DFT-r2SCAN run on low-density a-InGaZnO4 (ρ = 4.75 g/cm³), Ga atom (bonded to 5 O; 2.10 Å from the defect) at an O vacancy (charge +2; the missing O was bonded to 1 In, 1 Ga and 2 Zn; nearest metals Zn at 2.0 Å, Ga at 2.1 Å, Zn at 2.1 Å, In at 2.9 Å and Zn at 3.1 Å) (remark: such values missed their lab check; a learned potential made the glass) finished: ⁷¹Ga quadrupolar coupling constant C_Q = 26.9 MHz, electric field gradient asymmetry parameter = 0.33